Hf (space group P63/mmc), Cd migration by the vacancy mechanism, on Hf's site, paired with a vacancy of Hf by r²SCAN => magnetic moment of Cd at the transition state 0 μB, relaxation volume at the saddle point -7.4 Å³, minimum Cd-Hf distance at the transition state 2.89 angstrom